{"compound": "ordered WSSe₀.₅Te₀.₅", "space_group": "P3m1, #156", "system": "neutral native sulfur interstitial, relative to the pure elements, supercell of 24 atoms", "method": "rev-vdW-DF2", "remark": "doubtful: the cells may differ in a second way, such as a distortion that only some of them made, so their differences needn't come from the stated change", "formation energy [eV]": 0.9}
{"compound": "HfSnS₂Se₂", "space_group": "Pm, #6", "system": "neutral selenium-on-sulfur antisite (next to 1 Hf and 2 Sn), relative to the pure elements, supercell of 24 atoms", "method": "PBE+D3(BJ)", "formation energy [eV]": 0.3}
{"compound": "Ag₂Li₄BiSb", "space_group": "P4/nmm, #129", "system": "neutral bismuth-on-antimony antisite, relative to the pure elements, supercell of 32 atoms", "method": "PBEsol", "formation energy [eV]": 0.3}
{"compound": "Mg5Au", "space_group": "R32", "system": "neutral Au-on-Mg antisite (next to 3 Au and 9 Mg), 24-atom cell, Mg-rich", "method": "LDA", "remark": "doubtful: it includes the strain energy of another functional's geometry", "formation energy [eV]": 0.2}
{"compound": "Sn₅Si₇", "space_group": "P1, #1", "system": "neutral copper interstitial, in the tin-rich limit, using a cell of 24 atoms", "method": "revPBE", "remark": "doubtful: it includes the strain energy of another functional's geometry", "formation energy [eV]": 1.2}
{"compound": "GeSi₃C₃Sn", "space_group": "P3m1, #156", "system": "neutral germanium vacancy, -1.5% biaxial strain in the (0001) plane of the ordered structure, 32-atom supercell, referenced to the pure elements", "method": "PBEsol", "formation energy [eV]": -2.3}
{"compound": "RuAl (ruthenium aluminide)", "space_group": "R3̄m, #166", "system": "neutral ruthenium vacancy, biaxially strained by +1% in the (111) plane, supercell of 32 atoms, ruthenium-rich", "method": "r²SCAN", "remark": "doubtful: it includes the strain energy of another functional's geometry", "formation energy [eV]": 1.7}
{"compound": "ordered Sn₀.₄Si₀.₆", "space_group": "Cm, #8", "system": "neutral oxygen interstitial, in the silicon-rich limit, using a cell of 30 atoms", "method": "MACE-MPA-0 (machine-learned potential)", "formation energy [eV]": -2.0}
{"compound": "Si₆Ge₅Sn", "space_group": "P3m1, #156", "system": "neutral native germanium interstitial, relative to the pure elements, supercell of 36 atoms", "method": "r²SCAN", "remark": "doubtful: it includes the strain energy of another functional's geometry", "formation energy [eV]": 3.2}
{"compound": "ordered In₀.₅Ga₀.₂₅Al₀.₂₅N", "space_group": "P3m1, #156", "system": "neutral indium-on-gallium antisite (site 2 of 2), relative to the pure elements, supercell of 48 atoms", "method": "PET-OMat-S (machine-learned potential)", "formation energy [eV]": 0.9}
{"compound": "Au2Bi", "space_group": "Fd-3m", "system": "neutral Au vacancy, 24-atom cell, Bi-rich", "method": "r²SCAN", "remark": "doubtful", "formation energy [eV]": 0.6}
{"compound": "GeBi2Te4", "space_group": "R3m", "system": "neutral Bi vacancy (site 1 of 2), 28-atom cell, from the pure elements", "method": "PET-OMat-S (machine-learned potential)", "remark": "doubtful: it includes the strain energy of another functional's geometry", "formation energy [eV]": 1.3}
{"compound": "ordered Ta₀.₅Nb₀.₅STe", "space_group": "P6̄m2, #187", "system": "neutral niobium vacancy, relative to the pure elements, supercell of 24 atoms", "method": "PBE+D3(BJ)", "formation energy [eV]": 2.0}
{"compound": "ordered Ta₀.₅Nb₀.₅P", "space_group": "Cm, #8", "system": "neutral tantalum vacancy (site 3 of 3), relative to the pure elements, supercell of 36 atoms", "method": "PET-MAD-S 1.6 (machine-learned potential)", "formation energy [eV]": 3.0}
{"compound": "ordered Ta₀.₇₅Nb₀.₂₅C", "space_group": "R3̄m, #166", "system": "neutral carbon vacancy (next to 3 Nb and 3 Ta), relative to the pure elements, supercell of 32 atoms", "method": "r2SCAN+rVV10", "remark": "doubtful: it includes the strain energy of another functional's geometry", "formation energy [eV]": 0.7}
{"compound": "MoSSe", "space_group": "P6̄m2, #187", "system": "neutral molybdenum vacancy (next to 6 Se), relative to the pure elements, supercell of 24 atoms", "method": "PET-MAD-S 1.6+D3(BJ) (machine-learned potential)", "formation energy [eV]": 5.0}
{"compound": "ordered Ta₀.₄Nb₀.₆N", "space_group": "P6̄m2, #187", "system": "neutral niobium vacancy (site 1 of 2), relative to the pure elements, supercell of 40 atoms", "method": "PET-MAD-S 1.6 (machine-learned potential)", "formation energy [eV]": 2.6}
{"compound": "ordered W₀.₅Mo₀.₅SeTe", "space_group": "P6̄m2, #187", "system": "neutral selenium-on-tellurium antisite, relative to the pure elements, supercell of 24 atoms", "method": "rev-vdW-DF2", "formation energy [eV]": -0.8}
{"compound": "MnS (manganese sulfide)", "space_group": "Cmc2₁, #36", "system": "neutral native manganese interstitial, in the sulfur-rich limit, using a cell of 32 atoms", "method": "PET-OMat-S (machine-learned potential)", "formation energy [eV]": 2.6}
{"compound": "SnPt₃S₄Se₄", "space_group": "P2/m, #10", "system": "neutral sulfur-on-platinum antisite (site 3 of 3), relative to the pure elements, supercell of 24 atoms", "method": "rVV10", "formation energy [eV]": 2.4}
{"compound": "ordered In₁.₅Al₁.₅N₂P", "space_group": "P3m1, #156", "system": "neutral indium vacancy (site 2 of 3), relative to the pure elements, supercell of 36 atoms", "method": "r²SCAN", "formation energy [eV]": -0.2}
{"compound": "Ta2Nb2CN3", "space_group": "P3m1", "system": "neutral N vacancy (site 1 of 3), 32-atom cell, from the pure elements", "method": "PBEsol", "remark": "doubtful: it includes the strain energy of another functional's geometry", "formation energy [eV]": 3.2}
{"compound": "Si", "space_group": "Cmcm", "system": "neutral H interstitial, under +1% of biaxial strain in the (11-20) plane, 32-atom cell, from the pure elements", "method": "PBEsol", "formation energy [eV]": 1.3}
{"compound": "InAl3P4", "space_group": "I-42m", "system": "neutral In-on-Al antisite (site 2 of 2), 32-atom cell, from the pure elements", "method": "r2SCAN+rVV10", "formation energy [eV]": 0.9}